| Formula | Symmetry | Theory | Result |
|---|---|---|---|
| Mn4YCa3O12 | Pm | r2SCAN+U | average Bader charge of Ca 1.60 e; average Bader charge of Y 2.25 e; average Bader charge of Mn 1.96 e; average Bader charge of O -1.24 e |
| FrRbNaSb | P$\bar{3}$m1 | r2SCAN+rVV10 | average Bader charge of Fr 0.60 e; average Bader charge of Rb 0.68 e; average Bader charge of Na 0.75 e; average Bader charge of Sb -2.03 e |
| MgNiCm$_2$O$_6$ | R$\bar{3}$ | r2SCAN+U | average Bader charge of Mg 1.75 e; average Bader charge of Ni 1.56 e; average QTAIM charge on Cm 2.12 e; average Bader charge of O -1.26 e |
| YZn2Al | Cmcm | r²SCAN | average Bader charge of Y 1.63 e; average Bader charge of Zn -1.07 e; average Bader charge of Al 0.52 e |
| Na$_8$AmSi$_6$O$_{18}$ | R$\bar{3}$m | r²SCAN | average Bader charge of Na 0.89 e; average Bader charge of Am 2.49 e; average Bader charge of Si 3.32 e; average Bader charge of O -1.64 e |
| Rb$_3$As$_2$Cl$_9$ | P$\bar{3}$m1 | r2SCAN+rVV10 | average Bader charge of Rb 0.89 e; average Bader charge of As 1.36 e; average Bader charge of Cl -0.60 e |
| BaCa2Sn | Cmcm | r²SCAN | average Bader charge of Ba 0.99 e; average Bader charge of Sn -2.64 e |
| Mg$_5$Au$_6$Al | Immm | r²SCAN | average Bader charge of Mg 1.62 e; average Bader charge of Au -1.65 e; average Bader charge of Al 1.78 e |
| Hf$_4$Rh$_5$Pt | C2/m | r²SCAN | average Bader charge of Hf 1.72 e; average Bader charge of Rh -1.11 e; average Bader charge of Pt -1.36 e |
| FeNiIr$_6$ | P4/mmm | r²SCAN | average Bader charge of Fe 0.91 e; average Bader charge of Ni 0.44 e; average Bader charge of Ir -0.22 e |
| Pu$_5$Ir$_3$ | I4/mcm | r²SCAN | average Bader charge of Pu 1.04 e; average Bader charge of Ir -1.74 e |
| Hf$_2$TaAlB$_8$ | P6/mmm | r²SCAN | average Bader charge of Hf 1.64 e; average Bader charge of Ta 1.55 e; average Bader charge of Al 2.35 e; average Bader charge of B -0.90 e |